Calculated properties

* monoclinic hafnium oxide, molybdenum replacing hafnium (MoHf), total magnetic moment 0 μB for q = +2 and 1 μB for q = +1: HSE06 (remark: the host also self-traps holes; such values missed their lab check) emission width at 0 K (hole capture at charge +1) 0.50 eV